α-cristobalite SiO₂(101) slab with 4.9 single Si–OH groups per square nanometer of surface, reaction Y-O-H* + SiH3(NiPr2) → Y-O-SiH3* + HNiPr2 (next cycle's ligand exchange; following O-H* + YCp3 → O-Y(C5H5)2* + CpH and then O-Y(C5H5)2* + H2O → O-Y(C5H5)(OH)* + CpH and then O-Y(C5H5)(OH)* + H2O → O-Y(OH)2* + CpH; the grafted Y is bonded to three O and one OH of the surface), computational cell spanning 1.63 nm^2 by HSE06-D3(BJ)//r2SCAN+rVV10 (remark: a surface group had already gained or lost an atom, unlike in the equation; the reference surface relaxed to a lower form; the starting fragment isn't quite the equation's) => lowest unoccupied level of the slab (after the step, with any gaseous product gone, relative to vacuum) -1.51 eV
slab of Ge(110) whose top-layer atoms are each capped with one H, etch step (*Ge)(*GeH)GeF2 → the surface without it + GeF2(g) (GeF2 leaving; once the site has reacted with 1 HF), lateral cell size: 1.36 nm² by HSE06-D3(BJ)//r2SCAN+rVV10 (remark: its k-points omit Γ, so the gap may be too wide) => lowest unoccupied level of the slab (after the step, with any gaseous product gone, relative to vacuum) -3.42 eV